Computed values

r²SCAN+rVV10 predicts that Na5AsS4Cl2 [Amm2] has an E above hull of 48 meV per atom, a cohesive energy of 3.26 eV/atom and a crystallographic density Dx of 2.23 g/cm³.